{"compound": "amorphous InGaZnO4 of low density (5.53 g/cm³)", "system": "Zn atom (bonded to 4 O; 2.48 Å from the defect) at an O vacancy holding one H (charge +1; as H on metal; the missing O was bonded to 1 Ga and 2 Zn; nearest metals Zn at 2.1 Å, Ga at 2.2 Å, Zn at 2.5 Å, Zn at 3.3 Å and Ga at 3.8 Å)", "method": "r2SCAN", "remark": "not checked against measurements; a learned potential made the glass; includes a lasting rearrangement of the glass; without the cell's charged background, about 0.2 eV higher per unit of positive charge; with the core hole its sign may differ", "initial-state Zn 1s binding-energy shift (relative to its element's mean in the defect-free film) [eV]": 0.20, "initial-state Zn 1s binding-energy shift (relative to the same atom without the defect) [eV]": 0.58}
{"compound": "amorphous indium gallium zinc oxide with an atomic ratio of In:Ga:Zn = 3:1:2", "system": "Zn atom (bonded to 4 O; 2.28 Å from the defect) at an O vacancy (charge 0; the missing O was bonded to 2 In and 2 Zn; nearest metals Zn at 1.7 Å, In at 2.0 Å, Zn at 2.3 Å, In at 2.5 Å and In at 3.2 Å)", "method": "r2SCAN", "remark": "not checked against measurements; a learned potential made the glass; it may ionize in a larger cell; with the core hole its sign may differ", "initial-state Zn 1s binding-energy shift (relative to its element's mean in the defect-free film) [eV]": 0.62, "initial-state Zn 1s binding-energy shift (relative to the same atom without the defect) [eV]": 0.47}
{"compound": "amorphous indium gallium zinc oxide with an atomic ratio of In:Ga:Zn = 1:1:4", "system": "Zn atom (bonded to 4 O; 3.43 Å from the defect) at an O vacancy (charge 0; the missing O was bonded to 1 In, 1 Ga and 1 Zn; nearest metals In at 1.1 Å, Zn at 1.8 Å, Ga at 2.9 Å, Zn at 3.1 Å and Zn at 3.3 Å)", "method": "r2SCAN", "remark": "not checked against measurements; a learned potential made the glass; with the core hole its sign may differ", "initial-state Zn 1s binding-energy shift (relative to its element's mean in the defect-free film) [eV]": -0.04, "initial-state Zn 1s binding-energy shift (relative to the same atom without the defect) [eV]": -0.09}
{"compound": "amorphous indium gallium zinc oxide with an atomic ratio of In:Ga:Zn = 1:3:2", "system": "Zn atom (bonded to 4 O; 3.06 Å from the defect) at an O vacancy holding one H (charge -1; as H on metal; the missing O was bonded to 1 In and 2 Ga; nearest metals Ga at 1.8 Å, Ga at 2.0 Å, Ga at 2.8 Å, In at 3.0 Å and Zn at 3.3 Å)", "method": "r2SCAN", "remark": "not checked against measurements; a learned potential made the glass; metals trap two of the electrons, and in HSE06 such forms are almost never as stable as charge +1; includes a lasting rearrangement of the glass; without the cell's charged background, about 0.2 eV higher per unit of positive charge; with the core hole its sign may differ", "initial-state Zn 1s binding-energy shift (relative to its element's mean in the defect-free film) [eV]": 0.05, "initial-state Zn 1s binding-energy shift (relative to the same atom without the defect) [eV]": -0.10}
{"compound": "amorphous indium gallium zinc oxide with an atomic ratio of In:Ga:Zn = 1:1:2", "system": "Zn atom (bonded to 4 O; 2.47 Å from the defect) at interstitial H (charge +1; as a hydroxyl; nearest metals Zn at 2.2 Å, Zn at 2.5 Å, Zn at 2.5 Å, In at 2.7 Å and Zn at 3.1 Å)", "method": "r2SCAN", "remark": "not checked against measurements; a learned potential made the glass; without the cell's charged background, about 0.2 eV higher per unit of positive charge; with the core hole its sign may differ", "initial-state Zn 1s binding-energy shift (relative to its element's mean in the defect-free film) [eV]": 0.07, "initial-state Zn 1s binding-energy shift (relative to the same atom without the defect) [eV]": 0.40}
{"compound": "amorphous In-Zn-O with In:Zn = 1:3", "system": "Zn atom (neighbours O at 1.93, 2.00, 2.03 and 2.08 Å; nearest metal Zn at 2.78 Å; 2.78 Å from the defect) at interstitial H (charge +1; as a hydroxyl; nearest metals Zn at 2.3 Å, In at 2.5 Å, Zn at 2.7 Å, Zn at 2.7 Å and Zn at 2.8 Å)", "method": "r2SCAN", "remark": "not checked against measurements; a learned potential made the glass; includes a lasting rearrangement of the glass; without the cell's charged background, about 0.2 eV higher per unit of positive charge; with the core hole its sign may differ", "initial-state Zn 1s binding-energy shift (relative to its element's mean in the defect-free film) [eV]": -0.06, "initial-state Zn 1s binding-energy shift (relative to the same atom without the defect) [eV]": -0.29}
{"compound": "amorphous Ga-Zn-O with Ga:Zn = 1:5", "system": "Zn atom (bonded to 4 O; 3.62 Å from the defect) at an O vacancy (charge 0; the missing O was bonded to 2 Ga and 1 Zn; nearest metals Ga at 1.4 Å, Ga at 1.6 Å, Zn at 1.7 Å, Zn at 3.3 Å and Zn at 3.4 Å)", "method": "r2SCAN", "remark": "not checked against measurements; a learned potential made the glass; with the core hole its sign may differ", "initial-state Zn 1s binding-energy shift (relative to its element's mean in the defect-free film) [eV]": 0.13, "initial-state Zn 1s binding-energy shift (relative to the same atom without the defect) [eV]": -0.02}
{"compound": "amorphous In-Ga-Zn oxide (In:Ga:Zn = 1:3:6)", "system": "Zn atom (bonded to 5 O; to 4 O without the defect; 2.46 Å from the defect) at interstitial H (charge -1; as a hydroxyl; nearest metals Zn at 2.5 Å, Ga at 2.5 Å, In at 2.6 Å, Zn at 2.6 Å and Zn at 2.9 Å)", "method": "r2SCAN", "remark": "not checked against measurements; a learned potential made the glass; metals trap two of the electrons, and in HSE06 such forms are almost never as stable as charge +1; includes a lasting rearrangement of the glass; without the cell's charged background, about 0.2 eV higher per unit of positive charge; with the core hole its sign may differ", "initial-state Zn 1s binding-energy shift (relative to its element's mean in the defect-free film) [eV]": -0.05, "initial-state Zn 1s binding-energy shift (relative to the same atom without the defect) [eV]": -0.41}
{"compound": "amorphous In-Zn-O with In:Zn = 1:2", "system": "Zn atom (bonded to 4 O; 3.48 Å from the defect) at an O vacancy holding one H (charge +1; as H on metal; the missing O was bonded to 2 In and 2 Zn; nearest metals Zn at 1.9 Å, In at 2.1 Å, In at 2.3 Å, Zn at 2.9 Å and Zn at 3.5 Å)", "method": "r2SCAN", "remark": "not checked against measurements; a learned potential made the glass; without the cell's charged background, about 0.2 eV higher per unit of positive charge; with the core hole its sign may differ", "initial-state Zn 1s binding-energy shift (relative to its element's mean in the defect-free film) [eV]": -0.07, "initial-state Zn 1s binding-energy shift (relative to the same atom without the defect) [eV]": -0.04}
{"compound": "amorphous indium gallium zinc oxide with an atomic ratio of In:Ga:Zn = 4:1:1", "system": "Zn atom (bonded to 4 O and 1 H; to 4 O without the defect; 2.11 Å from the defect) at interstitial H (charge -1; as H on metal; nearest metals In at 1.8 Å, Zn at 2.1 Å, In at 2.6 Å, Zn at 2.8 Å and In at 3.0 Å)", "method": "r2SCAN", "remark": "not checked against measurements; a learned potential made the glass; usually not the lowest form at this charge; without the cell's charged background, about 0.2 eV higher per unit of positive charge; with the core hole its sign may differ", "initial-state Zn 1s binding-energy shift (relative to its element's mean in the defect-free film) [eV]": 0.43, "initial-state Zn 1s binding-energy shift (relative to the same atom without the defect) [eV]": 0.03}
{"compound": "amorphous indium gallium zinc oxide with an atomic ratio of In:Ga:Zn = 2:2:1", "system": "Zn atom (bonded to 5 O; 2.76 Å from the defect) at interstitial H (charge +1; as a hydroxyl; nearest metals Ga at 2.4 Å, In at 2.5 Å, Zn at 2.8 Å, Ga at 2.9 Å and In at 3.4 Å)", "method": "r2SCAN", "remark": "not checked against measurements; a learned potential made the glass; without the cell's charged background, about 0.2 eV higher per unit of positive charge; with the core hole its sign may differ", "initial-state Zn 1s binding-energy shift (relative to its element's mean in the defect-free film) [eV]": 0.11, "initial-state Zn 1s binding-energy shift (relative to the same atom without the defect) [eV]": 0.49}
{"compound": "amorphous indium gallium zinc oxide with an atomic ratio of In:Ga:Zn = 2:1:1", "system": "Zn atom (bonded to 3 O and 1 H; to 3 O without the defect; 1.69 Å from the defect) at interstitial H (charge -1; as H on metal; nearest metals Zn at 1.7 Å, Zn at 1.7 Å, In at 2.5 Å, Ga at 3.0 Å and Zn at 3.2 Å)", "method": "r2SCAN", "remark": "not checked against measurements; a learned potential made the glass; usually not the lowest form at this charge; without the cell's charged background, about 0.2 eV higher per unit of positive charge; with the core hole its sign may differ", "initial-state Zn 1s binding-energy shift (relative to its element's mean in the defect-free film) [eV]": -0.17, "initial-state Zn 1s binding-energy shift (relative to the same atom without the defect) [eV]": -0.62}